Calculated properties

Calculations on N on O's site near the interface of amorphous HfO2 on amorphous InGaZn4O7 (1.7 Å into the amorphous HfO2 from interface 2, at a site bonded to 3 Hf) with HSE06 (remark: one site in one model; one charge is only metastable; includes a wider rearrangement of the stack; not converged with the cell's size; this method missed its lab check) yield a thermodynamic transition level ε(+4/+3) relative to the valence band maximum of amorphous InGaZn4O7 of 3.19 eV, an Ec − E(+4/+3), amorphous InGaZn4O7 of -0.72 eV, a thermodynamic transition level ε(+4/+3) relative to the valence band maximum of amorphous HfO2 of 3.16 eV and an Ec − E(+4/+3), amorphous HfO2 of 2.39 eV.